DFT results

Within rev-vdW-DF2, AlHCp adsorbed on Al-terminated NiAl(100) (remark: an adsorbate's ring lies on the surface, and has nearly left its metal) is found to have a shortest bond from adsorbate Al to surface Al of 2.51 Å, a shortest bond from adsorbate C to surface Al of 2.04 Å, a shortest bond from adsorbate H to surface Al of 1.73 Å, a longest C-C bond length within the adsorbate of 1.57 Å, a Al-C bond length within the adsorbate of 1.99 Å and a Al-H bond length within the adsorbate of 1.78 Å.